Computed values

According to HSE06 on r2SCAN geometries, an O atom (bonded to 1 In and 3 Zn; 3.86 Å from the defect) at an O vacancy holding two H (charge 0; as two H on metals; the missing O was bonded to 2 In, 1 Ga and 1 Zn; nearest metals Ga at 1.7 Å, Zn at 2.1 Å, In at 2.5 Å, In at 2.8 Å and Ga at 2.9 Å) in low-density a-InGaZnO4 model with ρ = 5.53 g·cm⁻³ (remark: such values missed their lab check; a learned potential made the glass) has an electric quadrupole coupling constant C_Q of the O-17 nucleus of 2.25 MHz.
At the r2SCAN ΔSCF on r2SCAN+rVV10 geometries level, a surface O atom (bonded to H and Si, and to Mg of the adsorbate; level with the adsorbate-free surface's top heavy atom) beside the adsorbed product of the step O-Mg(C5H5)* + H2O → O-Mg(OH)* + CpH (earlier: MgCp2 binds at O-H and loses Cp as CpH) on α-cristobalite SiO2(101) surface with 4.9 single silanol groups per nm² (coverage 0.61 per nm²) (remark: its lab check passed, but had no case like this; the product may have lower forms) shows an EB(O 1s) (adsorbate-free surface E_vac = 0, calibrated to one experimental line) of 539.96 eV, a ΔBE(O 1s) vs. the substrate peak of 1.98 eV, an initial-state component of the O 1s binding energy shift with respect to the substrate line of 1.42 eV and a final-state component of the O 1s CLS (referenced to the substrate line) of 0.56 eV.